Calculated properties

Formula & System & Method & Remark & Result \\
\hline
aqueous equilibrium [Sn(H2O)6]⁴⁺ ⇌ [Sn(OH)(H2O)5]³⁺ + H⁺ & - & ωB97M-V/SMD//B3LYP-D4 with 12 explicit outer waters plus a DLPNO-CCSD(T) correction found without them & the same calculation in ωB97M-V/SMD missed its lab check; the method's mean absolute error on like measurements is 1.9 log units & acid ionization constant (pK_a) at 25 °C -7.1 \\
solution equilibrium C$_6$H$_{15}$NO$_3$ ⇄ C$_6$H$_{14}$NO$_3$⁻ + H⁺ (solvent: water) & ligand, in any protonation state: triethanolamine & ωB97M-V/SMD//B3LYP-D4 with no outer waters and a literature proton hydration energy & this method missed its lab check; the method's mean absolute error on like measurements is 3.0 log units & acid ionization constant (pK_a) at 25 °C 19.0; standard molar Gibbs energy of reaction at 25 °C 108.3 kJ mol⁻¹ \\
deprotonation of [In(HSO$_4$)(H$_2$O)$_5$]²⁺ in water to give [In(SO$_4$)(H$_2$O)$_5$]⁺ and H⁺ & ligand, in any protonation state: sulfate & ωB97M-V/SMD//B3LYP-D4 with 12 explicit outer waters plus a DLPNO-CCSD(T) correction found without them & the same calculation in ωB97M-V/SMD missed its lab check; the method's mean absolute error on like measurements is 1.9 log units & acid ionization constant (pK_a) at 25 °C -4.3 \\
aqueous protolysis reaction [Co(C$_3$H$_4$N$_2$)(H$_2$O)$_5$]³⁺ ⇄ [Co(C$_3$H$_4$N$_2$)(OH)(H$_2$O)$_4$]²⁺ + H⁺ & ligand, in any protonation state: pyrazole & ωB97M-V/SMD//B3LYP-D4 with 12 explicit outer waters plus a DLPNO-CCSD(T) correction found without them & the same calculation in ωB97M-V/SMD missed its lab check; the method's mean absolute error on like measurements is 1.9 log units & acid ionization constant (pK_a) at 25 °C -1.3 \\
the aqueous equilibrium [Hf(C2O4)(OH)2(H2O)3] ⇌ [Hf(C2O4)(OH)3(H2O)]⁻ + H2O + H⁺ & ligand, in any protonation state: oxalate & ωB97M-V/SMD//B3LYP-D4 with no outer waters and a literature proton hydration energy & this method missed its lab check; the method's mean absolute error on like measurements is 4.1 log units & acid ionization constant (pK_a) at 25 °C 0.9; standard molar Gibbs energy of reaction at 25 °C 5.1 kJ mol⁻¹ \\
the aqueous equilibrium [VOF4(H2O)]⁻ ⇌ [VOF4(OH)]²⁻ + H⁺ & - & r2SCAN-D4/SMD//B3LYP-D4 with 12 explicit outer waters & the same calculation in ωB97M-V/SMD missed its lab check; the method's mean absolute error on like measurements is 2.6 log units & acid ionization constant (pK_a) at 25 °C 6.2 \\
dissociation of [WO$_2$(C$_2$H$_4$NO$_2$)(OH)$_2$]⁻ into [WO$_3$(C$_2$H$_4$NO$_2$)(OH)]²⁻ and H⁺ in water & ligand, in any protonation state: glycinate & ωB97M-V/C-PCM//B3LYP-D4 with no outer waters and a literature proton hydration energy & the same calculation in ωB97M-V/SMD missed its lab check & acid ionization constant (pK_a) at 25 °C 17.2 \\
formation of [Fe(NH$_3$)$_2$(OH)(H$_2$O)$_2$]⁺(aq) from [Fe(NH$_3$)$_2$(H$_2$O)$_4$]²⁺(aq) with release of H⁺ and H$_2$O into solution & - & ωB97M-V/SMD//B3LYP-D4 with 12 explicit outer waters & this method missed its lab check; the method's mean absolute error on like measurements is 1.6 log units & acid ionization constant (pK_a) at 25 °C 8.1; standard molar Gibbs energy of reaction at 25 °C 46.5 kJ mol⁻¹ \\
the aqueous equilibrium [Pt(OH)5(H2O)]⁻ ⇌ [Pt(OH)6]²⁻ + H⁺ & - & r2SCAN-D4/SMD//B3LYP-D4 with 12 explicit outer waters & the same calculation in ωB97M-V/SMD missed its lab check; the method's mean absolute error on like measurements is 2.6 log units & acid ionization constant (pK_a) at 25 °C 5.7 \\
ionization of [ZrCl$_3$(OH)(H$_2$O)$_2$] in water to its conjugate base [ZrCl$_3$(OH)$_2$(H$_2$O)]⁻ and H⁺ & - & ωB97M-V/SMD//B3LYP-D4 with 12 explicit outer waters & this method missed its lab check; the method's mean absolute error on like measurements is 1.6 log units & acid ionization constant (pK_a) at 25 °C 3.5; standard molar Gibbs energy of reaction at 25 °C 20.2 kJ mol⁻¹ \\
aqueous protolysis reaction [Ga(NH$_3$)$_3$(H$_2$O)$_3$]³⁺ ⇄ [Ga(NH$_3$)$_3$(OH)(H$_2$O)$_2$]²⁺ + H⁺ & - & ωB97M-V/SMD//B3LYP-D4 with no outer waters and a literature proton hydration energy & this method missed its lab check; the method's mean absolute error on like measurements is 4.1 log units & acid ionization constant (pK_a) at 25 °C -2.1; standard molar Gibbs energy of reaction at 25 °C -12.1 kJ mol⁻¹ \\
ionization of [TiF$_2$(OH)$_2$(H$_2$O)$_2$] in water to its conjugate base [TiF$_2$(OH)$_3$(H$_2$O)]⁻ and H⁺ & - & ωB97M-V/SMD//B3LYP-D4 with 12 explicit outer waters & this method missed its lab check; the method's mean absolute error on like measurements is 1.6 log units & acid ionization constant (pK_a) at 25 °C 7.4; standard molar Gibbs energy of reaction at 25 °C 42.2 kJ mol⁻¹ \\